Simulation summary

an O vacancy with added N near the interface of amorphous Al2O3 on amorphous InGaZnO4 (2.4 Å into the amorphous InGaZnO4 from interface 1) was studied in HSE06 (remark: one site in one model; not checked against measurements), where its energy released on binding a free N atom, with the defect in charge state 0 both before and after equals 4.08 eV.

V_O with added N near the a-SiO2/a-InGaZnO4 interface (model 2) (0.5 Å into the amorphous InGaZnO4 from interface 2) was studied in r²SCAN (remark: one site in one model; the defect moves or rebonds away from this site; a lower structure may be missing; not checked against measurements), where its energy required to remove the N atom to a free atom, with the Fermi level at midgap of amorphous InGaZnO4 equals 2.05 eV and its binding energy E_b referenced to an isolated N atom, positive for a bound state, for the Fermi level at the conduction band minimum of amorphous InGaZnO4 equals 4.31 eV.